Simulation summary

When CaCu5-type LaNi5 (P6/mmm) is calculated with DFT-r2SCAN, the r2SCAN full-QHA average linear CTE at 300 K is 11.7 ppm/°C and the proportion of the positive part of the thermal expansion coefficient α at 300 K cancelled by phonons with Grüneisen parameter γ < 0, from the r2SCAN functional is 0.00 %.
When AlP$_3$Si (Pnma) is calculated with DFT-r2SCAN, the r2SCAN full-QHA average linear CTE at 300 K is 7.1 ppm/°C, the proportion of the positive part of the thermal expansion coefficient α at 300 K cancelled by phonons with Grüneisen parameter γ < 0, from the r2SCAN functional is 0.00 %, the lowest linear thermal expansion coefficient in any direction at 300 K (r2SCAN) is 3.4 ppm/°C and the largest principal value of the r²SCAN thermal expansion tensor at 300 K is 8.9 ppm/°C.